Calculated properties

rev-vdW-DF2//r²SCAN+rVV10 run on clean bixbyite In2O3(111), reaction In* + 3 HCl(g) + PEt3(g) → In vacancy holding 3 H + InCl3(PEt3)(g) at a top In atom (originally bonded to 5 O), 1.78 nm² slab cell (remark: not checked against measurements; the last uptake includes an O atom's return to its site) finished: overall reaction energy per atom removed = -2.82 eV
transition-state theory on r²SCAN+rVV10 run on bare Si(001)-2×1 surface, reaction Ge2H6(g) → Ge2H5* + H* (dissociative adsorption; Ge2H5 goes to the Ge atom and H to the Si atom) at neighbouring atoms of two dimers in one row (bare Si and bare Ge), in-plane supercell area 2.36 nm² (remark: this method missed its lab check on barriers) finished: log10 of the rate constant of crossing the barrier in s⁻¹ (from the adsorbed state, 800 °C) = 10.6, log10 of the rate constant of crossing the barrier in s⁻¹ (from the adsorbed state, 1000 °C) = 10.8
r²SCAN ΔSCF on r²SCAN+rVV10 geometries run on clean RuAl(110), surface Ru atom (bonded to 6 Al and 4 Ru, and to Cl of the adsorbate; 0.1 Å above the adsorbate-free surface's top heavy atom; one of 4 alike) beside reacted Cl2 (split into 2 × Cl (on Al and Ru)), surface concentration Γ = 1.00 nm⁻² (remark: its lab check passed, but had no case like this; other products may be lower) finished: core-level Ru 3d5/2 binding-energy shift (relative to the substrate's own line) = -0.01 eV, initial-state part of the Ru 3d5/2 shift (relative to the substrate's own line) = 0.11 eV, final-state (screening) part of the Ru 3d5/2 shift (relative to the substrate's own line) = -0.12 eV
LAK on r²SCAN geometries run on low-density non-crystalline InGaZnO4 (mass density 5.53 g/cm³), Ga atom (bonded to 4 O at 1.82 to 1.88 Å), melt-quench model no. 6, without defects (remark: such values missed their lab check; a learned potential made the glass) finished: quadrupole coupling C_Q of ⁷¹Ga = -15.4 MHz
r²SCAN+rVV10 run on fluorinated m-ZrO2(-111) with 18.0 F/nm², top Zr atom (originally bonded to already come out onto the surface, 6.4 Å from its site, and has 6 F) carrying 3 HCOO (the surface has 3 F fewer), restructured surface, 1.33 nm² supercell (remark: includes a rearrangement of the surface; the surface has many rebuilt forms, and lower ones may exist; the surface is metastable, as it has a lower form) finished: Bader charge of the Zr atom = 2.82 e, total Bader charge of the ligands = -1.96 e, outward displacement of the Zr atom = -1.10 Å, length of the Zr atom's shortest bond to the surface = 2.15 Å, number of the Zr atom's remaining bonds to the surface = 3
r2SCAN run on wurtzite GaN (P63mc), Rh on Ga's site, net spin 2 μB at charge 0 and 3 μB at charge -1 (remark: such barriers missed their lab check, and real ones can be far lower) finished: classical capture barrier from the configuration-coordinate curves (electron capture at charge 0) = 0.01 eV, Marcus capture barrier (electron capture at charge 0) = 0.01 eV, Marcus capture barrier (hole capture at charge -1) = 0.52 eV
r²SCAN+rVV10 run on a shorted capacitor of polar (Pca21) Hf0.5Zr0.5O2 (001) between Ti-ended TiN(111) electrodes, 8 cation planes thick, ordered alloy, rock-salt TiN strained to fit the film, abrupt single-domain model, polarization counted from cubic fluorite, with 1/2 O added for each outermost cation at its top interface (remark: not checked against measurements; such voltages were far off in lab checks, mostly with the wrong sign) finished: built-in voltage (top electron barrier minus bottom, at zero displacement field) = -0.16 V
r2SCAN run on amorphous In-Zn oxide (In:Zn = 1:3), Zn atom (bonded to 4 O; 3.96 Å from the defect) at interstitial H (charge -1; as a hydroxyl; nearest metals In at 2.4 Å, Zn at 2.5 Å, Zn at 2.6 Å, Zn at 2.8 Å and Zn at 2.9 Å) (remark: such values missed their lab check; a learned potential made the glass; it may ionize in a larger cell; metals trap two of the electrons, and in HSE06 such forms are almost never as stable as charge +1; includes a lasting rearrangement of the glass) finished: quadrupole coupling C_Q of ⁶⁷Zn = -27.7 MHz, field-gradient asymmetry η = 0.74
r²SCAN+rVV10 run on polar o-phase (Pca21) ZrO2 (001) film with 6 layers of metal ions and vacuum on both sides, 4 adsorbed H2O per face in a 27 Å² cell, negative face given 1 H⁺ taken from the positive face, polar direction c (remark: not checked against measurements) finished: mean Bader charge of H2O bound to no cations (at the polarization's negative face) = 0.01 e, mean bond length of H2O bound to 1 cation (at the polarization's negative face) = 2.30 Å, mean Bader charge of H2O bound to 1 cation (at the polarization's negative face) = -0.03 e
B3LYP-D4/C-PCM run on aqueous-phase Si–O bond scission by H3PO4 in the Si model cluster SiH(SiH3)2-OH, adduct-free direct pathway, 1 M etchant, 3 added explicit waters (remark: this method missed its lab check) finished: Gibbs energy rise at 25 °C (between the two points that set ωB97M-V's barrier) = 61.6 kJ/mol
PBEsol run on perovskite modification of BaZrO3, (110) film at -2% biaxial strain, space group Imma, pseudocubic axes a ≤ b, single domain at 0 K and fixed strain (remark: not checked against measurements) finished: mean static permittivity = 44.2, static permittivity normal to the film = 46.1, static permittivity along a = 47.7, static permittivity along b = 48.0, static permittivity along c = 36.9
PW6B95-D3(BJ)//ωB97X-D3(BJ) run on gas-phase reaction Ru(chd)(CO)2 + SiF(OH)(OSiH3)2 → RuH(OSiF(OSiH3)2)(chd)(CO)2, second reactant: a molecular model of a silanol beside a fluoride; surface modeled: silica; chd: 1,3-cyclohexadiene (remark: not checked against measurements; part of the path wasn't followed, so the barrier may be higher) finished: activation enthalpy at 298 K (from separated reactants, singlet path) = 66.4 kJ/mol
ωB97M-V/C-PCM//B3LYP-D4 run on the aqueous cleavage of the Si-O bond of Si(OSiH3)2F-OSiH3 (a cluster model of SiO2) by HF with HCl, 3 further explicit waters, etchant at 1 mol/L, its parts already together, associative path (remark: this method missed its lab check; the change with temperature is unreliable) finished: log10 of the Eyring rate per bond in s⁻¹ (80 °C, 1 mol/L of preassociated etchant) = 0.1
ωB97M-V/C-PCM//B3LYP-D4 with no outer waters run on aqueous half-reaction [Pd(OH)2(H2O)4]²⁺ + 2 H⁺ + 2 e⁻ ⇌ [Pd(H2O)4]²⁺ + 2 H2O (remark: the same calculation in ωB97M-V/SMD missed its lab check) finished: standard reduction potential vs SHE = 1.96 V
RPBE run on the (50-54) twin boundary in WC-type TaN (remark: not checked against measurements; a lower structure may exist) finished: grain boundary energy = 2.050 J/m²
ωB97M-V//ωB97X-D3(BJ) run on RhBr3⁻ + Br dissociation channel of electron attachment to an isolated RhBr4 molecule (remark: not checked against measurements; unsure, as CCSD(T) disagrees; a ground state's spin is unsure) finished: thermochemical threshold energy at 0 K = -2.82 eV
r²SCAN+rVV10//rev-vdW-DF2 run on Si(CH3)2(N(C(CH3)(NCH3))(CH3)) adsorbed on Ru(0001) (remark: the same calculation in rev-vdW-DF2 missed its lab check) finished: formation energy (against CH4(g), NH3(g), SiH4(g) and H2(g)) = 1.88 eV
LAK on r²SCAN geometries run on heavily aluminum-doped germanium (Fd-3m, 3.12% of sites substituted, 1.4×10²¹ cm⁻³), neutral dopants in a periodic supercell, undoped r2SCAN lattice parameters, without SOC, CBM taken at L (remark: not checked against measurements) finished: band velocity relative to the undoped band's (corrected for the array's band folding, at the Fermi surface) = 0.99, spectral weight kept by the unfolded band (at the Fermi surface) = 92 %, share of the band on Al (at the Fermi surface) = 3.4 %, share of the band on the replaced atom before doping (at the Fermi surface) = 3.1 %
TASK on r²SCAN geometries run on In2O3 (Ia-3) with Sc on 6.25% of the In sites (1.9×10²¹ cm⁻³), periodic array of neutral dopants, site beside 6 O, at the undoped r2SCAN lattice, site symmetry 2, no spin-orbit coupling (remark: not checked against measurements; another form is close in energy, and other methods may prefer it) finished: band velocity relative to the undoped band's (corrected for the array's band folding, conduction band, at the level that one electron per dopant would reach) = 0.97, spectral weight kept by the unfolded band (conduction band, at the level that one electron per dopant would reach) = 95 %, share of the band on Sc (conduction band, at the level that one electron per dopant would reach) = 1.5 %, share of the band on the replaced atom before doping (conduction band, at the level that one electron per dopant would reach) = 3.3 %
PBE0-D3(BJ)//ωB97X-D3(BJ) run on gaseous GeH3(NEtMe), name: (ethylmethylamino)germane (remark: not checked against measurements) finished: vertical ionization energy = 8.08 eV, adiabatic ionization energy = 7.47 eV
B3LYP-D4/C-PCM with 12 explicit outer waters run on [Ga(H3SiO4)(OH)(H2O)4]⁺(aq), octahedral, singlet, ligand bound by 1 O, protonated at O ×3; ligand, in any protonation state: silicate finished: mean bond length from Ga to the ligand's O = 1.924 Å, mean bond length from Ga to hydroxide = 1.909 Å, mean bond length from Ga to water = 2.063 Å, number of hydrogen bonds donated to the outer waters = 10, number of hydrogen bonds accepted from the outer waters = 4
HSE06 ΔSCF run on nitrided SiO2 on the polar faces of 4H-SiC, Si atom (bonded to 1 H at 1.46 Å and 3 O at 1.61 to 1.64 Å; bonded to the added H; 5.1 Å into the amorphous SiO2 from the interface at the Si face (0001) of 4H-SiC) at interstitial H (charge -1; 5.3 Å into the amorphous SiO2 from the interface at the Si face (0001) of 4H-SiC) in a stack (remark: atoms' shifts narrowly missed their lab check; one small model of the interface; atoms move off their sites; the frozen core made Si's shifts 12% too large in test molecules; includes this model's interface dipole) finished: core-level Si 2p binding-energy shift (relative to the mean line inside the 4H-SiC without the defect) = 0.96 eV
r²SCAN+rVV10 run on bare tungsten(110), reaction Hf(MeCp)2Me(OMe) → C14H19HfO* + H* (by C-H scission; Hf(MeCp)2Me(OMe) = methoxo(methyl)bis(methylcyclopentadienyl)hafnium) at a full inhibitor layer of trimethoxy(propyl)silane (bound by Si(nPr)(OMe)3 → SiC5H13O2* + CH2O* + ½ H2; 2.0 per nm²), in-plane cell area 1.48 nm² (remark: the reference layer relaxed to a lower form) finished: Bader charge of the reacting W atom at the transition state = 0.26 e, Bader charge of the reacting C atom at the transition state = 0.40 e, Bader charge of the reacting H atom at the transition state = -0.28 e
PBEsol on HSE06 geometries run on diamond cubic Si (Fd-3m, no. 227), tantalum at an interstitial site, charge +1, spin 1, about C3v symmetry, nucleus: Ta with 10 Si at 2.44 to 2.81 Å, part of the defect and with the most spin (remark: the ground state is unsure; sensitive to the k-mesh) finished: net spin on the atom (in its Voronoi cell) = 0.360 electrons